Within r2SCAN+rVV10 on rev-vdW-DF2 geometries, an ordered monolayer of the thiol C2H6S (R-SH → RS* + ½ H2, R = ethyl) on bare Cu(100) surface (molecules packed at 5.26 per nm², 2 to a cell) (remark: not checked against measurements; without the metal adatoms that real thiolates bind) is found to have a reaction energy per molecule (from the uncoated surface and the gas, negative if favourable) of -1.81 eV.